DFT results

rVV10+SOC gives C32H22CuN8O4S4 (#1) (remark: doubtful) a m_e* of 2.74 m_0.

r2SCAN+D3(BJ) predicts that C10H8N6 (#4) (pressurized to 0.5 GPa) (remark: doubtful) has a m_e* of 5.17 m_0.